Calculated properties

Q: What does the study of adsorption in HSE06 (starting from r2SCAN's structures) give for the ordered Mg₀.₅Zn₀.₅O (0 1 0) surface (Pmc2₁, orthorhombic) (remark: at this coverage)?
A: The ΔE_H* (HSE06) is 0.40 eV.

Task: estimate the linear response in LDA result for La2MoN3 (Immm).
Answer: highest Stoner factor 0.48

Task: estimate the DFT-r2SCAN result for TaAg₈Ge₇Si₈P₂₄ (Cm, monoclinic).
Answer: total magnetic moment per atom 0.0 μ_B/atom

Task: estimate the r2SCAN+rVV10 result for V_{Si}⁰ in LaSiTe₃ (P2₁/c, monoclinic) (Si-rich).
Answer: ΔEf 1.9 eV

Task: estimate the DFT-r2SCAN result for Sr2PoO (R-3m).
Answer: atomic volume 27 Å3/atom

Task: estimate the DFT-r2SCAN result for Ba3SnN (Imma).
Answer: volumetric mass density 5.25 g cm⁻³, formation energy with respect to competing phases 63 meV/atom, cohesive energy of the solid 3.50 eV per atom and density of states at the Fermi level 0.64 per eV per atom

Task: estimate the DFT-r2SCAN result for intermetallic MgPt₆Cu (Fm-3m, cubic).
Answer: E_f -0.4 eV per atom

Task: estimate the r2SCAN+U result for the lithium manganese fluoride Li₂Mn₅F₁₂ (C2/m, monoclinic).
Answer: atomic volume 11 Å3/atom